DFT results

1. GeSb4S7 (P-3m1), -0.75% biaxial strain in the (0001) plane: r2SCAN+rVV10 average electron effective mass 0.23 m₀
2. TiV2C2 (Immm, no. 71): DFT-PBEsol density of states N(E) averaged over approximately EF ± 0.2 eV 0.394 states/eV per atom, VRH shear modulus G 149.4 GPa, Hill Young's modulus EH 364.7 GPa, VRH Poisson's ratio 0.221, polycrystalline longitudinal sound velocity 8.841 km s⁻¹, transverse sound velocity vt of the polycrystalline aggregate 5.294 km s⁻¹
3. NbW4Mo5 (P4/mmm, no. 123), uniaxial strain ε = -1% along [001]: PET-MAD-S 1.6 (machine-learned potential) energy relative to the unstrained structure 1.389 meV per atom, applied uniaxial stress (σ > 0 for tension) -2.709 GPa
4. In6TeSe2S3 (P3m1, no. 156), uniaxial strain ε = -1% along [11-20]: HSE06+D3 average volume per atom 29.4 A^3/atom